Calculated properties

* loss of O from cyclo[CH(O)CHCHCHCHCH](a) to yield C₆H₆(a) + O(a) on Rh(211): RPBE//rev-vdW-DF2 (remark: not checked against measurements) reaction energy E_rxn, non-interacting separate adsorbates -1.25 eV
* regular In-O bond near the amorphous Al₂O₃/bixbyite In₂O₃(001) interface, 0.6 Å into the bixbyite In2O3 from interface 2, total charge 0, reaction: In-O + H2 → In-H + H-O: r2SCAN+rVV10 (remark: one path at one site in one model; the end is hardly a minimum; not checked against measurements) formation energy of the final state from the neutral site and gas-phase H₂ 1.79 eV
* a-InGaZnO₄ (low density, 4.75 g/cc), O atom (bonded to 2 In and 1 Ga; 3.25 Å from the defect) at an O vacancy (charge 0; the missing O was bonded to 1 In and 2 Zn; nearest metals In at 2.0 Å, Zn at 2.2 Å, Zn at 2.6 Å, Ga at 3.1 Å and Ga at 3.3 Å): r²SCAN (remark: not checked against measurements; a learned potential made the glass; includes a lasting rearrangement of the glass; with the core hole its sign may differ) ΔEB(O 1s, initial state) with respect to the pristine-film O average -0.46 eV, O 1s binding energy shift without final-state effects, relative to the same atom in the absence of the defect 0.04 eV
* dissociative (e,2e) reaction of gas-phase H₂O leading to neutral OH and the H⁺ ion: PBE0-D3(BJ)//ωB97X-D3(BJ) (remark: not checked against measurements) thermochemical threshold at 0 K 18.51 eV
* SiO₂ on a 4H-SiC(112̄0) substrate, Si atom (bonded to 4 O at 1.58 to 1.62 Å; 3.8 Å from the defect's centre; 3.3 Å into the amorphous SiO2 from the interface) at interstitial C (charge +2; 3.9 Å into the amorphous SiO2 from the interface) in a stack: r2SCAN ΔSCF on HSE06 geometries (remark: atoms' shifts narrowly missed their lab check; one small model of the interface; includes a wider rearrangement of the stack; not converged with the cell's size; the frozen core made Si's shifts 12% too large in test molecules) Si 2p binding energy shift with respect to the same atom without the defect 0.18 eV
* gas-phase dissociative ionization e⁻ + VO(OiPr) → VO + OiPr⁺ (rearranged) + 2 e⁻: PBE0-D3(BJ)//ωB97X-D3(BJ) (remark: not checked against measurements) thermochemical threshold at 0 K 9.45 eV
* pseudomorphic Zn on monolayer WS2: GGA-PBEsol (remark: the same calculation in r2SCAN+rVV10 missed its lab check on wetting) layer 1 addition energy per atom, relative to the equilibrium bulk metal (negative: wets) 0.94 eV, incremental formation energy per atom of layer 2 vs. unstrained bulk metal 0.23 eV, incremental formation energy per atom of layer 3 vs. unstrained bulk metal 0.18 eV, change in surface energy on adding the first monolayer, relative to the bulk metal 1.75 J/m2, monolayer binding energy per adatom, relative to atoms in vacuum, for the first ML (> 0 if bound) 0.65 eV
* SiO₂(101) (α-cristobalite, 4.9 single silanols/nm²), band of the antisymmetric Hf-Cl stretch of Cl bonded to Hf (the lower in wavenumber of 2 such; one mode per cell) at the reacting site after the step Hf-O-H* + HfCl4 → Hf-O-HfCl3* + HCl (earlier: HfCl4 binds at O-H and loses Cl as HCl, then H2O replaces the grafted group's Cl with OH, releasing HCl (three times)), slab model with a cell area of 1.6 nm²: GGA-PBEsol (remark: not checked against measurements; the product may have lower forms; less sure, as it couples to atoms that were held) integrated IR absorption intensity per cell, polarised along the surface normal 1.4 km/mol
* perovskite-phase SrHfO₃ with Y occupying 1 of the Hf sites and F occupying 1 of the O sites in 8 formula units, most stable configuration found, fully relaxed, P1 symmetry, pseudocubic a ≤ b ≤ c, clamped single-domain values at 0 K: DFT-LDA (remark: the same calculation in r2SCAN+rVV10 missed its lab check) smallest eigenvalue of the static dielectric tensor 24.4, intermediate principal value of the static permittivity tensor 25.3, static dielectric constant κ along the highest-permittivity principal axis 30.8
* NH₂/NH-terminated amorphous Si₃N₄ (4.3 NH₂/nm², 4.3 NH/nm²), reaction [CHO2]* + HfCl4 → Cl* + [CHO2]HfCl3 at a full inhibitor layer of HCOOH (bound by HCOOH + NH2* → CHO2* + NH3; 4.3 per nm²), 1.16 nm² periodic slab model: r2SCAN+rVV10 (remark: not checked against measurements; its edge-sharing tetrahedra may be unusually reactive; one patch of a glass that a learned potential made; the slab has a lower form) ΔETS (vs. separated reactants) 0.48 eV, ETS − EIS, with the adsorbed state as initial state (IS) 2.12 eV, final-state energy with products adsorbed, relative to reactants at infinite separation -0.78 eV, energy of the separated products relative to the separated reactants 0.20 eV
* amorphous 2:1:1 indium-gallium-zinc oxide, O atom (bonded to 2 In and 1 Ga; 2.52 Å from the defect) at an O vacancy holding one H (charge +1; as H on metal; the missing O was bonded to 2 Ga and 1 Zn; nearest metals Ga at 1.8 Å, Zn at 1.9 Å, Ga at 2.6 Å, Ga at 2.7 Å and Ga at 3.7 Å): r²SCAN (remark: such values missed their lab check; a learned potential made the glass) C_Q (e²qQ/h) of ¹⁷O 5.35 MHz, electric field gradient asymmetry parameter 0.62
* Si(100)-2×1:H, with a single H on every dimer atom, reaction Si-H* + aniline → Si-NHPh* + H2, 1.18 nm² periodic slab model: HSE06-D3(BJ)//r2SCAN+rVV10 (remark: not checked against measurements) final-state energy with products adsorbed, relative to reactants at infinite separation -0.46 eV, energy of the separated products relative to the separated reactants -0.38 eV, byproduct desorption energy, E_des 0.09 eV